Simulation summary

With revTPSS, we obtain for Al2B4AsP3Sb2 (space group No. 8) (remark: doubtful: it includes the strain energy of another functional's geometry) an E_mix (ref. AlB2P2Sb and AlB2As2Sb, both P3m1) of -24.54 meV per atom.